Relaxed structures from a DFT study of a Ge dangling bond (backed by three Ge) near the interface of HfO2 on Ge(001)

They can include metastable forms and reference structures, such as a clean host or a free molecule. Learned potentials proposed many of the starting structures, and made any amorphous part.

A reaction's end (ClGe88H4Hf37O86, net moment 1 μB), relaxed in HSE06:
216
Lattice="11.3521 0 0 0 11.3521 0 -0.0988 -0.4446 27.7928" pbc="T T T"
Ge 0.382 2.482 0.487
Ge 8.112 5.482 0.519
Ge 5.846 7.947 0.513
Ge 11.004 8.791 0.461
Ge 8.708 0.013 0.603
Ge 2.669 0.061 0.622
Ge 5.08 3.146 0.595
Ge 3.281 5.02 0.725
Ge 9.765 7.008 1.687
Ge 7.068 9.803 1.709
Ge 4.148 1.41 2.024
Ge 10.054 1.418 2.032
Ge 1.433 4.104 2.005
Ge 6.87 4.051 2.03
Ge 4.184 6.918 1.983
Ge 1.262 9.911 1.954
Ge 11.241 5.616 3.177
Ge 5.638 11.226 3.207
Ge 2.745 8.443 3.278
Ge 8.432 8.4 3.254
Ge 8.476 2.764 3.353
Ge 2.707 2.676 3.519
Ge 5.613 5.585 3.464
Ge 11.314 11.273 3.493
Ge 7.059 1.259 4.692
Ge 9.875 4.235 4.734
Ge 1.332 6.982 4.666
Ge 9.835 9.794 4.749
Ge 4.21 9.856 4.7
Ge 4.182 4.135 4.818
Ge 7.049 7.041 4.787
Ge 1.339 1.309 4.946
Ge 5.657 2.7 6.139
Ge 2.751 5.593 6.14
Ge 11.295 8.388 6.127
Ge 11.255 2.798 6.221
Ge 8.47 5.629 6.19
Ge 5.607 8.451 6.169
Ge 2.831 11.233 6.226
Ge 8.447 11.239 6.157
Ge 4.26 1.325 7.615
Ge 9.839 1.33 7.59
Ge 1.375 4.201 7.606
Ge 7.05 4.153 7.557
Ge 4.167 7.011 7.559
Ge 9.903 7.019 7.617
Ge 1.362 9.792 7.567
Ge 7.047 9.852 7.596
Ge 5.599 5.576 8.946
Ge 5.666 -0.093 9.033
Ge 11.298 -0.112 8.955
Ge 2.823 2.772 8.991
Ge 8.466 2.779 9.012
Ge -0.03 5.604 9.028
Ge 2.758 8.396 9.011
Ge 8.496 8.47 9.017
Ge 1.379 1.314 10.329
Ge 7.037 7.006 10.325
Ge 7.082 1.35 10.431
Ge 9.939 4.162 10.43
Ge 4.202 9.822 10.377
Ge 4.21 4.206 10.45
Ge 1.34 7.024 10.487
Ge 9.926 9.876 10.488
Ge 2.786 -0.083 11.741
Ge 8.51 5.67 11.734
Ge 0.014 2.68 11.812
Ge 5.657 2.76 11.824
Ge 5.606 8.375 11.757
Ge 8.561 0.026 11.884
Ge 2.725 5.573 11.888
Ge -0.017 8.465 11.97
Ge 7.264 4.094 13.118
Ge 7.032 9.904 13.06
Ge 4.146 1.361 13.163
Ge 4.179 6.98 13.248
Ge 1.31 4.136 13.305
Ge 9.878 6.998 13.334
Ge 1.476 9.925 13.324
Ge 10.032 1.347 13.416
Ge 5.896 5.647 14.301
Ge 5.492 -0.184 14.43
Ge 10.794 5.094 14.529
Ge 8.185 8.364 14.525
Ge 9.096 3.296 14.584
Ge 3.174 8.744 14.638
Ge 2.617 2.544 14.675
O 6.767 7.223 14.699
Ge 0.276 0.087 14.875
O 4.367 10.008 15.236
H 6.316 0.481 15.55
O 1.485 1.337 15.51
O 5.862 5.205 16.014
H 11.239 5.357 15.956
O 3.507 2.846 16.133
O 2.577 8.462 16.238
O 8.011 8.815 16.236
O 8.676 3.034 16.286
O 10.925 10.756 16.296
O 3.006 5.643 16.375
O 8.466 5.953 16.68
Hf 6.586 7.122 16.845
O -0.002 7.915 17.048
O 4.975 8.09 17.191
O 4.337 0.545 17.337
Hf 1.834 6.908 17.438
O 8.077 0.52 17.498
O 5.774 3.039 17.516
Hf 7.489 4.197 17.463
Hf 3.979 4.408 17.556
Hf 4.028 9.819 17.577
O 2.096 10.664 17.552
Hf 2.433 1.333 17.683
O 0.259 5.657 17.931
Hf 6.208 1.116 17.97
Hf 0.263 9.722 18.014
O 2.21 3.346 18.128
Hf 8.174 9.832 18.131
Hf 9.831 6.737 18.207
O 6.12 10.3 18.213
O 5.842 5.64 18.358
O 0.513 1.224 18.549
Hf 9.739 1.569 18.512
O 7.613 7.727 18.514
O 9.888 10.898 18.765
O 2.802 5.689 18.908
O 1.895 8.349 18.893
O 9.873 8.631 18.905
O 8.05 2.74 18.97
O 10.467 3.485 18.965
O 8.323 5.278 18.962
Hf 0.906 4.29 19.299
O 3.988 9.898 19.599
O 2.9 1.151 19.731
O 5.766 0.989 19.877
O 4.254 3.787 19.874
Hf 6.785 6.462 19.922
O 0.574 10.222 20.056
O 7.802 10.18 20.106
O 10.256 6.104 20.193
Hf 9.077 4.058 20.453
O 5.989 8.186 20.526
Hf 1.016 0.874 20.614
O 10.124 1.356 20.565
Hf 5.801 10.258 20.586
Hf 2.445 9.112 20.741
O 1.264 2.882 20.827
Hf 4.435 2.113 20.884
Hf 3.41 5.451 20.862
Hf 9.679 10.338 20.872
O 1.262 5.446 21.028
O 7.862 5.473 21.32
O 3.372 7.384 21.333
O 5.379 5.803 21.465
O 10.467 3.879 21.917
O 9.567 8.555 21.895
O 8.074 3.04 22.012
Hf 10.991 6.753 21.954
O 2.057 10.86 21.968
O 0.926 8.328 22.114
O 4.218 9.585 22.067
O 8.424 0.177 22.215
O 10.936 -0.146 22.329
O 5.485 0.334 22.26
Hf 5.182 7.795 22.403
O 3.233 1.752 22.464
O 5.352 3.166 22.502
O 3.059 4.394 22.539
Hf 1.036 3.887 22.628
Hf 9.711 1.864 22.701
Hf 6.79 4.522 22.73
O 6.769 9.29 22.724
Hf 3.681 -0.085 23.258
O 0.362 2.065 23.427
O 9.541 6.421 23.364
O 6.763 6.76 23.36
Hf 0.646 9.885 23.426
O 0.641 5.7 23.525
Hf 7.048 -0.102 23.626
Hf 8.403 8.193 23.637
Hf 3.894 3.234 23.988
O 4.592 7.55 24.328
O 2.508 9.867 24.275
O 9.491 3.353 24.434
O 10.408 9.029 24.407
O 9.228 0.878 24.493
O 6.758 1.638 24.711
O 1.9 3.681 24.676
O 7.334 4.626 24.67
O 4.837 4.77 24.825
O 8.037 9.884 24.85
O 5.08 10.554 24.766
O 3.171 1.396 24.904
O 0.332 -0.133 25.103
Hf 9.302 5.352 25.067
Hf 1.182 1.719 25.263
Hf 6.071 6.333 25.291
Hf 1.377 5.651 25.48
O 8.116 7.022 25.453
H 5.107 -0.252 25.568
Hf 3.53 8.746 25.621
Hf 9.793 10.59 25.573
Hf 8.303 2.328 25.67
O 2.07 7.481 25.694
O 10.929 5.671 26.161
O 11.233 2.498 26.636
O 5.15 7.783 26.678
O 8.84 0.613 26.932
O 8.548 4.089 26.917
O 2.475 4.981 27
H 0.236 7.943 26.959
O 3.267 9.954 27.198
Cl 6.078 0.502 27.557
O 1.541 0.881 27.593
O 6.681 6.072 27.594
O 9.823 9.712 27.568

A reaction's end (ClGe88H4Hf37O86, net moment 1 μB), relaxed in HSE06:
216
Lattice="11.3521 0 0 0 11.3521 0 -0.0988 -0.4446 27.7928" pbc="T T T"
Ge 3.078 4.459 0.195
Ge 11.076 8.827 0.44
Ge 0.333 2.397 0.54
Ge 8.183 5.564 0.507
Ge 5.797 7.918 0.493
Ge 2.682 0.01 0.637
Ge 8.71 11.31 0.625
Ge 5.16 3.294 0.942
Ge 9.825 7.063 1.676
Ge 7.035 9.78 1.709
Ge 4.174 1.351 2.027
Ge 1.444 4.085 1.951
Ge 4.14 6.866 1.975
Ge 1.303 9.89 2.001
Ge 10.026 1.36 2.06
Ge 7.042 4.198 2.145
Ge 11.3 5.639 3.147
Ge 8.469 8.437 3.242
Ge 5.671 11.211 3.242
Ge 2.766 8.418 3.305
Ge 8.527 2.745 3.406
Ge 2.754 2.701 3.485
Ge 5.618 5.627 3.504
Ge -0.009 11.27 3.511
Ge 7.074 1.266 4.722
Ge 9.946 4.245 4.728
Ge 1.351 6.978 4.691
Ge 4.233 9.846 4.719
Ge 4.208 4.136 4.831
Ge 7.08 7.092 4.791
Ge 9.859 9.807 4.768
Ge 1.38 1.332 4.926
Ge 11.304 8.383 6.141
Ge 5.668 2.701 6.16
Ge 11.302 2.806 6.226
Ge 2.769 5.588 6.154
Ge 8.502 5.633 6.165
Ge 5.634 8.465 6.194
Ge 2.846 11.241 6.223
Ge 8.469 11.245 6.176
Ge 7.076 4.162 7.549
Ge 4.272 1.322 7.627
Ge 9.869 1.341 7.591
Ge 1.401 4.204 7.626
Ge 4.187 7.012 7.565
Ge 9.913 7.017 7.625
Ge 1.377 9.799 7.564
Ge 7.067 9.865 7.619
Ge 5.62 5.574 8.946
Ge 5.674 -0.091 9.048
Ge 11.312 -0.112 8.959
Ge 2.836 2.766 9.005
Ge 8.485 2.785 9.009
Ge -0.021 5.602 9.036
Ge 2.77 8.399 9.009
Ge 8.508 8.468 9.026
Ge 1.386 1.311 10.338
Ge 7.048 7.005 10.33
Ge 7.095 1.356 10.431
Ge 9.947 4.162 10.438
Ge 4.207 9.82 10.384
Ge 4.225 4.204 10.45
Ge 1.347 7.03 10.488
Ge 9.936 9.876 10.49
Ge 2.785 -0.091 11.75
Ge 8.518 5.67 11.74
Ge 0.015 2.674 11.818
Ge 5.663 2.757 11.825
Ge 5.61 8.369 11.757
Ge 8.567 0.024 11.882
Ge 2.727 5.566 11.881
Ge -0.016 8.461 11.976
Ge 7.266 4.094 13.113
Ge 7.039 9.898 13.055
Ge 4.143 1.362 13.162
Ge 4.182 6.968 13.238
Ge 1.308 4.134 13.304
Ge 9.878 6.997 13.348
Ge 1.466 9.923 13.333
Ge 10.03 1.341 13.419
Ge 5.894 5.64 14.297
Ge 5.49 -0.19 14.414
Ge 10.79 5.085 14.534
Ge 8.178 8.358 14.535
Ge 9.087 3.291 14.582
Ge 3.166 8.725 14.62
Ge 2.605 2.539 14.674
O 6.763 7.214 14.686
Ge 0.259 0.078 14.896
O 4.361 9.995 15.196
H 6.318 0.46 15.538
O 1.465 1.339 15.501
O 5.841 5.197 16.002
H 11.238 5.335 15.963
O 3.514 2.848 16.108
O 2.572 8.453 16.218
O 7.988 8.809 16.236
O 8.645 3.021 16.268
O 2.981 5.632 16.349
O 10.887 10.762 16.309
O 8.451 5.931 16.667
Hf 6.569 7.111 16.846
O -0.004 7.895 17.007
O 4.954 8.078 17.149
O 4.307 0.527 17.295
Hf 1.806 6.895 17.42
O 8.069 0.496 17.491
O 5.757 3.024 17.493
Hf 7.467 4.178 17.468
Hf 3.958 4.4 17.539
Hf 3.996 9.806 17.528
O 2.061 10.65 17.519
Hf 2.405 1.309 17.707
Hf 6.185 1.095 17.921
O 0.238 5.633 17.915
Hf 0.234 9.698 18.029
O 2.188 3.332 18.096
Hf 9.811 6.71 18.181
Hf 8.163 9.818 18.153
O 6.091 10.277 18.194
O 5.827 5.625 18.343
Hf 9.715 1.551 18.534
O 7.583 7.711 18.511
O 0.483 1.221 18.561
O 9.841 8.616 18.809
O 9.853 10.892 18.831
O 2.785 5.679 18.881
O 1.837 8.327 18.882
O 8.026 2.728 18.962
O 10.44 3.476 18.969
O 8.3 5.263 18.962
Hf 0.888 4.262 19.285
O 3.931 9.876 19.536
O 2.877 1.137 19.725
O 5.738 0.979 19.813
O 4.233 3.778 19.844
Hf 6.765 6.439 19.922
O 0.573 10.223 20.046
O 7.754 10.196 20.124
O 10.216 6.141 20.173
Hf 9.055 4.049 20.465
O 5.959 8.167 20.498
Hf 5.728 10.239 20.511
Hf 0.994 0.864 20.644
O 10.069 1.365 20.599
Hf 2.413 9.104 20.733
O 1.236 2.882 20.828
Hf 3.391 5.446 20.834
Hf 4.439 2.102 20.862
O 1.237 5.451 20.992
Hf 9.598 10.41 20.952
O 7.826 5.445 21.332
O 3.344 7.367 21.324
O 5.355 5.795 21.458
O 10.45 3.935 21.912
Hf 10.973 6.78 21.924
O 9.565 8.586 21.898
O 2.044 10.851 21.947
O 8.075 3.035 22.035
O 4.197 9.559 22
O 0.91 8.344 22.113
O 5.449 0.319 22.157
O 10.953 -0.104 22.344
O 8.429 0.14 22.36
O 3.236 1.766 22.437
Hf 5.17 7.77 22.387
O 5.339 3.159 22.464
O 3.025 4.402 22.515
Hf 1.001 3.93 22.621
O 6.782 9.196 22.712
Hf 9.669 1.858 22.75
Hf 6.772 4.499 22.774
Hf 3.669 -0.099 23.248
O 0.367 2.105 23.407
O 9.553 6.456 23.365
O 6.769 6.703 23.368
Hf 0.636 9.897 23.442
O 0.666 5.772 23.495
Hf 8.409 8.213 23.645
Hf 6.826 -0.223 23.656
Hf 3.848 3.226 23.936
O 4.615 7.53 24.324
O 2.482 9.918 24.259
O 9.566 3.443 24.44
O 10.371 9.075 24.42
O 6.936 1.634 24.479
O 5.023 10.474 24.594
O 9.439 1.019 24.656
O 1.896 3.766 24.714
O 7.394 4.571 24.731
O 4.903 4.749 24.703
O 3.079 1.414 24.855
O 8.025 9.919 24.856
O 0.356 -0.144 25.133
Hf 9.375 5.403 25.081
Hf 1.123 1.751 25.237
Hf 6.083 6.32 25.273
Hf 1.475 5.831 25.408
O 8.122 7.026 25.464
Hf 3.694 8.924 25.537
Hf 8.292 2.435 25.622
O 2.133 7.655 25.572
Hf 9.768 10.64 25.584
O 11.035 5.772 26.138
O 5.224 7.821 26.648
O 11.188 2.436 26.705
Cl 5.764 2.081 26.806
H 0.335 8.027 26.937
O 8.545 0.536 26.97
O 8.666 4.169 26.953
O 2.738 5.401 26.999
H 2.696 2.773 27.083
O 3.385 9.956 27.251
O 6.673 6.052 27.624
O 9.86 9.738 27.595
O 1.444 0.745 27.69

A reaction's end (ClGe88H3Hf37O86), relaxed in HSE06:
215
Lattice="11.3521 0 0 0 11.3521 0 -0.0988 -0.4446 27.7928" pbc="T T T"
Ge 0.35 2.401 0.503
Ge 8.188 5.517 0.549
Ge 5.892 7.935 0.5
Ge 11.122 8.743 0.492
Ge 2.664 0.011 0.641
Ge 3.281 5.017 0.614
Ge 8.808 11.271 0.651
Ge 5.107 3.247 0.816
Ge 9.834 7.013 1.718
Ge 7.1 9.779 1.714
Ge 1.452 4.083 1.919
Ge 4.213 6.888 1.933
Ge 4.196 1.324 1.987
Ge 1.322 9.87 2.017
Ge 10.082 1.372 2.083
Ge 6.992 4.108 2.099
Ge 11.3 5.591 3.172
Ge 5.693 11.198 3.224
Ge 2.793 8.385 3.292
Ge 8.49 8.414 3.262
Ge 2.774 2.685 3.45
Ge 8.517 2.72 3.397
Ge 5.637 5.602 3.476
Ge 0.015 11.25 3.53
Ge 7.08 1.244 4.723
Ge 9.931 4.219 4.736
Ge 1.364 6.954 4.683
Ge 4.25 9.823 4.7
Ge 4.211 4.13 4.81
Ge 7.088 7.056 4.784
Ge 9.873 9.793 4.778
Ge 1.415 1.321 4.918
Ge 5.671 2.695 6.145
Ge 2.779 5.573 6.15
Ge 11.324 8.371 6.137
Ge 11.317 2.791 6.215
Ge 8.507 5.623 6.175
Ge 5.651 8.449 6.184
Ge 2.874 11.226 6.215
Ge 8.477 11.23 6.179
Ge 7.073 4.156 7.545
Ge 4.286 1.317 7.625
Ge 9.88 1.333 7.581
Ge 1.403 4.199 7.625
Ge 4.196 7.003 7.554
Ge 9.924 7.014 7.624
Ge 1.391 9.794 7.556
Ge 7.077 9.851 7.619
Ge 5.624 5.575 8.946
Ge -0.032 -0.117 8.95
Ge 5.696 -0.09 9.048
Ge 2.845 2.764 9.002
Ge 8.491 2.781 8.993
Ge -0.013 5.606 9.039
Ge 2.782 8.392 8.997
Ge 8.519 8.465 9.034
Ge 1.386 1.312 10.328
Ge 7.048 7.008 10.336
Ge 7.117 1.362 10.437
Ge 9.937 4.168 10.423
Ge 4.219 9.816 10.365
Ge 4.231 4.209 10.452
Ge 1.356 7.042 10.488
Ge 9.945 9.884 10.495
Ge 2.795 -0.098 11.717
Ge 8.511 5.667 11.746
Ge 0.005 2.687 11.791
Ge 5.674 2.762 11.823
Ge 5.612 8.382 11.763
Ge 8.592 0.039 11.903
Ge 2.728 5.577 11.88
Ge -0.004 8.482 11.982
Ge 4.133 1.361 13.12
Ge 7.258 4.103 13.138
Ge 7.04 9.92 13.062
Ge 4.168 6.991 13.247
Ge 1.297 4.133 13.271
Ge 9.881 7.01 13.334
Ge 1.482 9.961 13.334
Ge 10.065 1.375 13.44
Ge 5.874 5.664 14.299
Ge 5.48 -0.159 14.407
Ge 10.803 5.105 14.517
Ge 8.184 8.373 14.528
Ge 2.653 2.592 14.623
Ge 9.096 3.317 14.603
Ge 3.157 8.751 14.637
O 6.767 7.234 14.692
Ge 0.356 0.171 14.919
O 4.35 10.033 15.209
H 6.283 0.508 15.54
O 1.582 1.407 15.56
O 3.796 3.23 15.72
H 11.252 5.374 15.941
O 5.81 5.267 16.018
O 2.539 8.525 16.239
O 8.022 8.835 16.236
O 8.67 3.06 16.296
O 2.945 5.779 16.277
O 10.962 10.827 16.308
O 8.43 5.963 16.679
Hf 6.578 7.147 16.847
O 11.27 7.96 17.063
O 4.954 8.118 17.141
O 4.251 0.615 17.337
Hf 3.996 4.496 17.348
Hf 1.773 6.945 17.428
O 8.022 0.569 17.518
O 5.768 3.075 17.489
Hf 7.479 4.209 17.488
Hf 4.01 9.847 17.515
O 2.048 10.636 17.598
O 2.29 3.305 17.893
O 0.225 5.663 17.9
Hf 2.331 1.248 17.953
Hf 6.138 1.158 17.954
Hf 0.207 9.761 18.05
Hf 8.121 9.887 18.13
Hf 9.789 6.797 18.195
O 6.068 10.329 18.159
O 5.819 5.672 18.348
O 7.596 7.757 18.512
Hf 9.674 1.607 18.601
O 0.431 1.302 18.655
O 2.802 5.653 18.801
O 9.843 10.937 18.761
O 1.788 8.34 18.918
O 8.014 2.787 19.006
O 10.444 3.533 18.983
O 8.284 5.306 18.978
O 9.831 8.695 18.978
Hf 0.973 4.226 19.149
O 3.941 9.87 19.533
O 5.712 0.984 19.856
O 2.813 1.095 19.898
O 4.2 3.739 19.921
Hf 6.759 6.471 19.933
O 10.177 6.232 20.107
O 7.742 10.215 20.101
O 0.532 10.303 20.078
Hf 9.107 4.161 20.478
O 5.976 8.198 20.537
Hf 5.707 10.261 20.543
O 10.013 1.385 20.68
O 1.181 2.928 20.748
Hf 2.393 9.117 20.731
Hf 3.381 5.438 20.791
Hf 0.859 0.907 20.912
Hf 4.423 2.092 20.948
O 1.277 5.436 20.873
Hf 9.647 10.179 20.852
O 7.805 5.479 21.348
O 3.342 7.381 21.279
O 5.339 5.796 21.457
O 10.47 4.466 21.923
Hf 10.906 6.673 21.915
O 9.475 8.451 21.884
O 8.146 3.086 22.043
O 0.867 8.284 22.026
O 4.178 9.579 21.999
O 1.968 10.83 22.059
O 5.406 0.327 22.236
O 8.355 -0.041 22.35
O 10.839 -0.335 22.352
Hf 5.121 7.765 22.391
O 3.176 1.761 22.482
Hf 0.951 3.968 22.517
O 3.002 4.413 22.512
O 5.323 3.104 22.585
Hf 9.379 1.598 22.759
Hf 6.748 4.503 22.782
O 6.724 9.187 22.799
O 0.256 1.985 22.993
Hf 3.611 -0.119 23.334
O 9.548 6.449 23.444
O 6.736 6.701 23.365
Hf 0.646 9.736 23.429
O 0.783 5.845 23.482
Hf 6.77 -0.297 23.725
Hf 8.381 8.173 23.675
Hf 3.715 3.226 23.963
O 2.533 9.679 24.205
O 4.598 7.519 24.336
O 7.516 1.544 24.359
O 10.378 8.935 24.437
O 9.734 3.453 24.532
O 1.656 3.634 24.563
O 9.899 0.983 24.738
O 7.401 4.609 24.69
O 4.845 4.744 24.699
O 5.005 10.557 24.683
O 2.807 1.345 24.825
O 8.091 9.929 24.873
Hf 0.784 1.672 24.977
O 0.487 -0.37 25.148
Hf 9.333 5.407 25.121
Hf 6.06 6.29 25.261
Hf 1.433 5.707 25.399
O 8.077 7.046 25.493
Hf 3.644 8.815 25.617
Hf 9.876 10.492 25.613
Hf 8.682 2.337 25.767
O 2.204 7.467 25.826
O 11.019 5.741 26.159
Cl 5.781 2.179 26.628
O 11.008 2.296 26.677
O 5.245 7.786 26.666
O 2.646 4.777 26.791
O 8.64 0.458 26.966
O 8.681 4.137 26.98
H 0.39 7.921 27.001
O 3.356 9.941 27.262
O 6.709 6.031 27.65
O 9.926 9.664 27.619
O 1.472 0.787 27.71
